Simulation summary

In$_4$Te$_3$S, freestanding sheet
functional: HSE
remark: doubtful: it includes the strain energy of another functional's geometry
alloy formation energy referenced to the corresponding InS and InTe sheets: 8.816 meV per atom